Compound & Symmetry & Case & Theory & Result \\
\hline
CdZnSe2 & P3m1 & (11-20) surface, 4.1 Å film & LDA & mean NN distance 2.388 Å; separation of the film's two opposite outermost atomic planes 2.673 Å; minimum atomic pair distance r_min 2.338 Å \\
C40 WSi2 & - & (0001) slab, film thickness 4.4 Å & PBE & mean NN distance 2.542 Å; separation of the film's two opposite outermost atomic planes 2.388 Å; minimum atomic pair distance r_min 2.542 Å \\
BN & P-6m2 & 2D sheet, 2 ML & rVV10 & mean NN distance 1.455 Å; thickness between the outermost atoms 3.346 Å; mean layer spacing 3.345 Å \\
WHfN2 & P-6m2 & - & PBE & DOS near E_F (about ±0.4 eV) 0.292 states/eV per atom \\